Simulation summary

Q: What does HSE give for ScAuAl in P-62m?
A: The volume per atom is 18.4 Å3/atom.

Task: estimate the GGA-PBEsol result for Hf2Ti2Al3 in P6/mmm.
Answer: volume per atom 17.2 Å3/atom

Q: What does HSE give for Cs2Ag2NiPdSe4 in Pmm2?
A: The m_e* is 0.31 m_0.

Q: What does PET-OMAD-S+D3(BJ) (machine-learned potential) give for Ga7As5Sb2 in R3m?
A: The C44 is 29.87 GPa, the Poisson's ratio (Voigt–Reuss–Hill average) is 0.274, the empirically estimated Vickers hardness is 5.125 GPa, the polycrystalline longitudinal sound velocity is 4.417 km s⁻¹, the transverse acoustic velocity v_T in polycrystalline form is 2.466 km s⁻¹ and the Debye temperature from elastic constants is 285.3 K.

Q: What does rVV10 give for C4H12F4O2S2Sn2 in P-1 (at 3 GPa)?
A: The calculated energy gap is 3.78 eV.

Task: estimate the GGA-PBEsol result for RbIBr2 (rubidium dibromoiodide) in R-3m (+2.4% uniaxial strain along [0001], other dimensions held).
Answer: m_e* 0.76 m_0

Q: What does rVV10 give for CO2 (carbon dioxide) in Pbcn (at 8 GPa)?
A: The softest optical mode frequency at q = 0 (negative if unstable) is -45.70 cm-1.

Q: What does GGA-PBEsol give for Pb2Zn2SnSe5 in R3m (on the lattice of Pb2Cd2SnSe5)?
A: The average nearest-neighbor distance is 2.787 Å and the Zn-site bond length averaged over the 6 nearest neighbours is 2.806 Å.

Q: What does DFT-LDA give for CdHg3ZnTe5 in R3m?
A: The ΔE_f is -0.17 eV/atom.

Q: What does MS-B86bl give for MnIr3O8 in R-3m (+1% uniaxial strain along [11-20])?
A: The electronic density of states near the Fermi level (within about 0.4 eV) is 0.648 states/eV per atom, the spin polarization P close to the Fermi level is 4.31 % and the maximum local spin moment is 3.037 μ_B.

Q: What does DFT-LDA give for SrLi4Ge3 in P4/mmm?
A: The electronic density of states near the Fermi level (within about 0.2 eV) is 0.460 states/eV per atom.

Q: What does BEEF-vdW give for Ti3NbAl8 in Cm (+2% uniaxial strain along [010], other dimensions held)?
A: The electronic density of states near the Fermi level (within about 0.4 eV) is 0.463 states/eV per atom.